Calculated properties

Crystal & Symmetry & Theory & Result \\
\hline
InAl3P3As & Pm & HSE06 & mean nearest-neighbour (NN) distance of aluminum for a coordination number of 4 2.406 Å \\
Ag2AlGaSTe3 & P1 & HSE06 & mean nearest-neighbour (NN) distance of aluminum for a coordination number of 4 2.537 Å \\
GaAl3InBP6 & Cm & HSE06 & mean nearest-neighbour (NN) distance of aluminum for a coordination number of 4 2.362 Å; mean nearest-neighbour (NN) distance of indium for a coordination number of 4 2.468 Å \\
AlGa4P2As3 & Cm & r2SCAN & mean nearest-neighbour (NN) distance of aluminum for a coordination number of 4 2.400 Å; mean nearest-neighbour (NN) distance of gallium for a coordination number of 4 2.422 Å \\
In3Al2SbAs4 & Cm & r2SCAN & mean nearest-neighbour (NN) distance of aluminum for a coordination number of 4 2.512 Å \\
InAlGaBP4 & Pm & HSE06 & mean nearest-neighbour (NN) distance of aluminum for a coordination number of 4 2.364 Å; mean nearest-neighbour (NN) distance of gallium for a coordination number of 4 2.366 Å \\
Sc3Pd2Al2Ga2 & Pm & r2SCAN & mean nearest-neighbour (NN) distance of aluminum for a coordination number of 4 2.590 Å \\
Ga4Al3InAs4Sb4 & Cm & r2SCAN & mean nearest-neighbour (NN) distance of aluminum for a coordination number of 4 2.590 Å; mean nearest-neighbour (NN) distance of indium for a coordination number of 4 2.688 Å \\
Ga2AlInAs2Sb2 & C2/m & r2SCAN & mean nearest-neighbour (NN) distance of aluminum for a coordination number of 4 2.593 Å; mean nearest-neighbour (NN) distance of indium for a coordination number of 4 2.706 Å \\
Al3In3P2As3Sb & Pmm2 & r2SCAN & mean nearest-neighbour (NN) distance of aluminum for a coordination number of 4 2.486 Å \\
In2Al2GaP3S3 & Pmm2 & r2SCAN & mean nearest-neighbour (NN) distance of aluminum for a coordination number of 4 2.345 Å \\
In2AlGa2P3S3 & Pmm2 & r2SCAN & mean nearest-neighbour (NN) distance of aluminum for a coordination number of 4 2.365 Å \\
In2Al5GaP6Sb2 & Pm & r2SCAN & mean nearest-neighbour (NN) distance of aluminum for a coordination number of 4 2.474 Å; mean nearest-neighbour (NN) distance of gallium for a coordination number of 4 2.517 Å \\
InAl5Te3Se3 & Cm & r2SCAN+D3(BJ) & mean nearest-neighbour (NN) distance of aluminum for a coordination number of 4 2.558 Å \\
Ba3Al2Bi4 & C2/m & r2SCAN & mean nearest-neighbour (NN) distance of aluminum for a coordination number of 4 2.857 Å \\
Ag4Al3GaTe8 & Cm & r2SCAN & mean nearest-neighbour (NN) distance of aluminum for a coordination number of 4 2.667 Å; mean nearest-neighbour (NN) distance of gallium for a coordination number of 4 2.686 Å \\
Ca6Ir6Al2Ga & Immm & r2SCAN & mean nearest-neighbour (NN) distance of aluminum for a coordination number of 4 2.517 Å \\
ZnAl2SnN4 & Pm & PBEsol & mean nearest-neighbour (NN) distance of aluminum for a coordination number of 4 1.931 Å \\
InAl5PAs5 & Cm & r2SCAN & mean nearest-neighbour (NN) distance of aluminum for a coordination number of 4 2.454 Å \\
Ca2Au3InAl2Ga2 & I2_12_12_1 & r2SCAN & mean nearest-neighbour (NN) distance of aluminum for a coordination number of 4 2.607 Å \\
Ga6AlInAs7Sb & Cm & HSE06 & mean nearest-neighbour (NN) distance of aluminum for a coordination number of 4 2.481 Å; mean nearest-neighbour (NN) distance of indium for a coordination number of 4 2.635 Å \\